Crystal, Space group, Functional, Remark, Bulk modulus K [GPa]
Ti6PdIn, "Pm-3, cubic", PBEsol, -, 132
ordered MgSn0.5Ge0.5O3, "R3, rhombohedral", optPBE-vdW, -, 152
Ta4W3Al, "Pmmm, orthorhombic", PBEsol, -, 235
V6CN5, P-3m1, PBEsol, -, 339
CsSrGaCl6, P312, MACE-MPA-0+D3(BJ) (machine-learned potential), -, 15
Mg2Zn4Se4STe, "P1, triclinic", PBEsol, -, 57
V3C2N, Immm, MACE-MPA-0 (machine-learned potential), -, 320
YRh2Ga3, "P6/mmm, hexagonal", PET-MAD-S 1.6 (machine-learned potential), -, 124
InGaBP3, "P3m1, trigonal", MACE-MPA-0 (machine-learned potential), -, 77
MgHfAu2Si2, "P-6m2, hexagonal", PBEsol, -, 128
Ta2Pd, P4/nmm, PET-MAD-S 1.6 (machine-learned potential), -, 166
Ir5Tl, "Cmmm, orthorhombic", PBEsol, -, 289
Si2GeSSe5, "P3m1, trigonal", rVV10, -, 39
Sc2CrN3, I4/mmm, SevenNet-l3i5 (machine-learned potential), not the ground state, 155
Y4GeO8, C2/m, MACE-MPA-0 (machine-learned potential), -, 128
YScOSe2, P4/nmm, MACE-MPA-0 (machine-learned potential), -, 72